First-principles data

crystal, case, method, remark, result
aqueous cleavage of the Si-H bond of Si(SiH3)(PH2)(OH)-H (a cluster model of silicon with phosphorus) by OH⁻, "associative alternative to the lowest reaction path identified, at 1 M etchant with 3 more explicit waters", r2SCAN-D4/SMD//B3LYP-D4, this method missed its lab check, "effective activation Gibbs energy at 25 °C (maximum rise above the lowest preceding minimum, reactants included) 55.3 kJ/mol"
HCl-induced aluminum–nitrogen bond cleavage in [Al(OH)3–NH2]⁻(aq) (a molecular model of AlN under basic conditions), "extra explicit H2O: 3, etchant: 1 mol/L, preassociated, pathway: metal binds incoming ligand first", LC-ωPBE-D3(BJ)/SMD//B3LYP-D4, "this method missed its lab check; the metal has fewer neighbors than in many solids, so may react far more easily than its film; the metal may hold too few waters; ωB97M-V's barriers on metals are below measured ones", "effective activation Gibbs energy at 25 °C (maximum rise above the lowest preceding minimum, reactants included) 41.6 kJ/mol; log10(k_Eyring/s⁻¹) per bond at 25 °C with 1 mol/L pre-associated etchant 5.5"
the aqueous cleavage of the W-O bond of WO2(OH)-OWO2OH (a cluster model of WO3) by H2SO4, "3 further explicit waters, etchant at 1 mol/L, its parts already together, a path on which the metal first binds the new group", LC-ωPBE-D3(BJ)/SMD//B3LYP-D4, "this method missed its lab check; a lower path may exist; the metal has fewer neighbors than in many solids, so may react far more easily than its film; the metal may hold too few waters; ωB97M-V's barriers on metals are below measured ones; forms with a further bridge, which can be much lower, were left out", "effective activation Gibbs energy at 25 °C (maximum rise above the lowest preceding minimum, reactants included) 49.9 kJ/mol; log10(k_Eyring/s⁻¹) per bond at 25 °C with 1 mol/L pre-associated etchant 4.1"
aqueous cleavage of the P-O bond of [P(O)(OH)2-OP(O)2(OH)]⁻ by water, "direct pathway with no adduct intermediate, in pure water, 3 extra water molecules treated explicitly", ωB97M-V/SMD//B3LYP-D4, this method missed its lab check, "effective activation Gibbs energy at 25 °C (maximum rise above the lowest preceding minimum, reactants included) 118.4 kJ/mol; log10 k (Eyring, per bond, k in s⁻¹, 25 °C, pure water) -8.0"
Si–C bond cleavage in Si(OH)2F-CH2SiH3 (SiC or SiCO cluster model) via acid hydrolysis with H3O⁺ in water, "3 more waters included explicitly, 1 mol dm⁻³ etchant, proceeds directly with no adduct", PBE0-D3(BJ)/SMD//B3LYP-D4, "this method missed its lab check; probably too high, as the hydronium must stay beside the bond", "effective activation Gibbs energy at 25 °C (maximum rise above the lowest preceding minimum, reactants included) 169.2 kJ/mol; per-bond log10 TST rate (rate in s⁻¹) for 1 M etchant at T = 25 °C -16.9"
Si–N bond cleavage in the silicon nitride cluster model Si(OH)3-NH2 by HF with acetic acid in aqueous solution, "microsolvated by 3 additional H2O, c(preassociated etchant) = 1 mol/L, associative path", ωB97M-V/C-PCM//B3LYP-D4, this method missed its lab check; ωB97M-V's Si-N barriers are far below those from measured etch rates, "effective activation Gibbs energy at 25 °C (maximum rise above the lowest preceding minimum, reactants included) 16.3 kJ/mol; log10(k_Eyring/s⁻¹) per bond at 25 °C with 1 mol/L pre-associated etchant 9.9"
the aqueous cleavage of the Si-N bond of Si(NHSiH3)2(OH)-NHSiH3 (a cluster model of silicon nitride) by HF with HCl, "3 further explicit waters, etchant at 1 mol/L, its parts already together, an alternative to the lowest path found, associative path", ωB97M-V/C-PCM//B3LYP-D4, this method missed its lab check; ωB97M-V's Si-N barriers are far below those from measured etch rates, "effective activation Gibbs energy at 25 °C (maximum rise above the lowest preceding minimum, reactants included) 29.6 kJ/mol"
the aqueous oxidation of the Si-H bond of Si(OH)2F-H by H2O2, "3 further explicit waters, etchant at 1 mol/L, multistep oxidation", DLPNO-CCSD(T)/CBS//B3LYP-D4 plus ωB97M-V/SMD solvation, this method missed its lab check, "effective activation Gibbs energy at 25 °C (maximum rise above the lowest preceding minimum, reactants included) 108.6 kJ/mol; per-bond log10 TST rate (rate in s⁻¹) for 1 M etchant at T = 25 °C -6.2"
the aqueous cleavage of the Si-O bond of Si(CH3)3-OSiH3 (a cluster model of a low-k organosilicate) by H3PO4 with H3O⁺, "3 further explicit waters, etchant at 1 mol/L, its parts already together, direct path with no adduct", LC-ωPBE-D3(BJ)/SMD//B3LYP-D4, this method missed its lab check, "effective activation Gibbs energy at 25 °C (maximum rise above the lowest preceding minimum, reactants included) 85.1 kJ/mol; log10(k_Eyring/s⁻¹) per bond at 25 °C with 1 mol/L pre-associated etchant -2.1"
Si–H bond-breaking reaction of SiGe with HF in aqueous media (cluster model: Si(GeH3)(SiH3)(OH)–H), "3 extra explicit H2O, [etchant] = 1 M, associative pathway", LC-ωPBE-D3(BJ)/SMD//B3LYP-D4, this method missed its lab check, "effective activation Gibbs energy at 25 °C (maximum rise above the lowest preceding minimum, reactants included) 70.5 kJ/mol; per-bond log10 TST rate (rate in s⁻¹) for 1 M etchant at T = 25 °C 0.4"
ethylenediamine-mediated hydrolysis of the Si–O linkage in the SiO2 model compound SiF3-OSiH3 under aqueous conditions, "3 extra explicit H2O, [etchant] = 1 M, associative pathway", LC-ωPBE-D3(BJ)/SMD//B3LYP-D4, "this method missed its lab check; another path, with a much lower barrier, may be taken instead", "effective activation Gibbs energy at 25 °C (maximum rise above the lowest preceding minimum, reactants included) 40.4 kJ/mol; per-bond log10 TST rate (rate in s⁻¹) for 1 M etchant at T = 25 °C 5.7"
the aqueous cleavage of the Si-N bond of SiF3-NH2 (a cluster model of silicon nitride) by HF with H3O⁺, "3 further explicit waters, etchant at 1 mol/L, its parts already together, associative path", ωB97M-V/C-PCM//B3LYP-D4, this method missed its lab check; ωB97M-V's Si-N barriers are far below those from measured etch rates, "effective activation Gibbs energy at 25 °C (maximum rise above the lowest preceding minimum, reactants included) 72.2 kJ/mol; log10(k_Eyring/s⁻¹) per bond at 25 °C with 1 mol/L pre-associated etchant 0.1"